Calculations on a pair made of Ba incorporated on the Hf sublattice and Ta incorporated on the Hf sublattice (Ba_Hf–Ta_Hf) in monoclinic hafnium oxide (P21/c, no. 14) (overall spin moment 1 μB when the defect charge is 0, 0 μB when it is -1, metastable arrangement when it is -1) with HSE06 hybrid DFT (remark: one charge is never the lowest (negative U)) yield an E(0/-) - E_VBM of 1.40 eV and an E_CBM - E(0/-) of 4.32 eV.